Computed values

ZnCu<sub>2</sub>Y<sub>3</sub>Mg<sub>3</sub> (space group P31m), Fe on the Cu site (Fe<sub>Cu</sub>), 1 in 6
functional: HSE06
density of states within about 0.4 eV of the Fermi energy: 0.599 states/eV per atom

Ti<sub>2</sub>NiO<sub>5</sub> (0 0 1) (space group Cmcm), 14.8 Å film
functional: PBEsol+DMFT
largest local d moment surviving at long times in the paramagnet: 1.868 μ_B
largest instantaneous d-electron local moment: 1.911 μ_B

TiMo2 (space group P-3m1), (11-20) surface, 8.8 Å film
functional: r²SCAN
⟨d<sub>NN</sub>⟩: 2.586 angstrom
height difference between the highest and lowest nuclei in the film: 6.669 angstrom
minimum interatomic distance: 2.540 angstrom

SrAg2Bi2 (space group P4/nmm)
functional: PBEsol
density of states within about 0.2 eV of the Fermi energy: 0.268 states/eV per atom

CrB-type SrGe (0 0 1), 10.3 Å film
functional: vdW-DF3-opt2
remark: doubtful: it includes the strain energy of another functional's geometry
surface formation energy: 0.74 J m-2

RbBS<sub>2</sub>, thin (11-20)-oriented layer, about 8 Å thick
functional: r²SCAN
ionization potential (IP): 4.22 eV

half-Heusler NiScSb
functional: r²SCAN
unit-cell parameter a: 6.084 angstrom
density ρ: 6.649 g/cm^3
⟨d<sub>NN</sub>⟩: 2.634 angstrom
minimum interatomic distance: 2.634 angstrom
experiment: a = 6.065 Å (MgAgAs type (half-Heusler))

Pb<sub>7</sub>S<sub>5</sub>SeTe (space group Cm), neutral Pb monovacancy (V<sub>Pb</sub>) (site 4 of 7), 42-atom cell, from the pure elements
functional: MACE-MPA-0 (machine-learned potential)
E<sub>f</sub>: 1.29 eV

Mo<sub>3</sub>TaTi<sub>2</sub> (space group P3m1)
functional: EAM (force field)
bulk modulus B: 181 GPa

Sn3O4 (space group Pbam), (100) surface, 18.2 Å film
functional: PBEsol
surface formation energy: 0.27 J m-2

SrRh2 (space group P63/mmc), (10-10) surface, 14.0 Å film
functional: r2SCAN-L
remark: doubtful: it includes the strain energy of another functional's geometry
surface formation energy: 1.04 J m-2

AgHg2BSe4 (space group I-4), (100) surface, 11.5 Å film
functional: r²SCAN
⟨d<sub>NN</sub>⟩: 2.252 angstrom
height difference between the highest and lowest nuclei in the film: 11.97 angstrom
minimum interatomic distance: 1.959 angstrom

SrCa2Ir (space group Cmcm), (001) surface, 13.8 Å film
functional: HSE06
theoretical bandgap: 0.00 eV

PtBa<sub>3</sub>As<sub>4</sub> (space group C2/m), Pd on the Pt site (Pd<sub>Pt</sub>), 1 in 5
functional: HSE06
ΔE<sub>sub</sub>: 0.13 eV

SnAuScS<sub>2</sub>Se (space group Cmcm), As on the Se site (As<sub>Se</sub>), 1 in 6
functional: SevenNet-0 (machine-learned potential)
ΔE<sub>sub</sub>: 1.33 eV

GaPd<sub>6</sub>Ca<sub>2</sub> (0 0 1) (space group C2/m), 5.9 Å film
functional: PBEsol
density of states within about 0.2 eV of the Fermi energy: 0.280 states/eV per atom

MoW<sub>4</sub>Nb (space group C2/m)
functional: HSE06
theoretical bandgap: 0.00 eV

InAt<sub>3</sub> (space group C2/m), two-dimensional structure, 2 layers
functional: r2SCAN+D3(BJ)
electron band mass: 0.89 m_e

Ni<sub>2</sub>MoSi<sub>3</sub> (11-20) (space group R3m), 3.7 Å film
functional: MACE-MPA-0 (machine-learned potential)
surface formation energy: 1.54 J m-2

InGaSe2 (space group P-1)
functional: HSE06
remark: doubtful: it includes the strain energy of another functional's geometry
ΔH<sub>f</sub>: -0.56 eV atom⁻¹

Ag6Cu (space group R-3), neutral Ne interstitial, 28-atom cell
functional: r²SCAN
density of states within about 0.4 eV of the Fermi energy: 0.250 states/eV per atom

Pt<sub>3</sub>Mo<sub>7</sub>W<sub>2</sub> (space group Pm), Ti on the Mo site (Ti<sub>Mo</sub>) (site 3 of 4), 1 in 14
functional: PBEsol
unit-cell parameter a: 5.594 angstrom
cell parameter along the b axis: 3.887 angstrom
c-axis lattice parameter: 8.883 angstrom
mean dopant–neighbour distance over the 12 closest atoms: 2.797 angstrom
atomic volume change ΔΩ/Ω<sub>0</sub>: 0.197 %

Au<sub>6</sub>RhZr<sub>2</sub> (0 0 1) (space group C2/m), 18.7 Å film
functional: vdW-DF2
density of states within about 0.2 eV of the Fermi energy: 0.485 states/eV per atom

LaYBi (space group P4/nmm)
functional: PBEsol
mean atomic volume: 31.4 Å³/atom